Calculated properties

compound	space group	case	functional	remark	formation energy [eV]
hawleyite (CdS)	-	neutral missing S atom (VS), sulfur-rich, 32 atoms/cell	PBEsol	-	2.8
WSSe	-	neutral missing S atom (VS) in a sheet, 36-atom supercell, referenced to the pure elements	PBE	doubtful: it includes the strain energy of another functional's geometry	3.2
demicheleite-(Cl) (BiSCl)	-	neutral Cl interstitial (Cl_i), 24-atom supercell, referenced to the pure elements	PBE+D4	doubtful: it includes the strain energy of another functional's geometry	1.5
beta-LiAlH4	-	neutral antisite Al on the Li sublattice (AlLi), 60-atom supercell, referenced to the pure elements	PBE	doubtful: it includes the strain energy of another functional's geometry	3.2
ScAlN2	P4/mmm, no. 123	neutral missing Al atom (VAl), 64-atom supercell, referenced to the pure elements	LDA	doubtful: it includes the strain energy of another functional's geometry	5.7
AuSn4	C2/c, no. 15	neutral N in an interstitial position (N_i), 30-atom supercell, referenced to the pure elements	PBEsol	-	1.2
AgCuIn4	I422, no. 97	neutral antisite Ag on the Cu sublattice (AgCu), 24-atom supercell, referenced to the pure elements	PBEsol	-	-0.2
Mg3Sb2	C2/m, no. 12	neutral Sb interstitial (Sb_i), (10-10) biaxial strain ε = -2%, 30-atom cell, Mg-rich limit	PBEsol	doubtful	3.1
CdZnTe2	R3m, no. 160	neutral missing Te atom (VTe) (next to 1 Cd and 3 Zn), 28-atom supercell, referenced to the pure elements	r2SCAN+D3(BJ)	doubtful: it includes the strain energy of another functional's geometry	3.1
Bi5SbTe9	Cm, no. 8	neutral antisite Bi on the Te sublattice (BiTe) (site 3 of 6), 30-atom supercell, referenced to the pure elements	PBE	doubtful: it includes the strain energy of another functional's geometry	0.7
In8TeSSe6	Cm, no. 8	neutral Te interstitial (Te_i), 32-atom supercell, referenced to the pure elements	r2SCAN+D3(BJ)+SOC	doubtful: it includes the strain energy of another functional's geometry	1.4
MgCdSn2O6	R3	neutral Mg-on-Cd antisite, 40-atom cell, from the pure elements	PBE	-	-3.1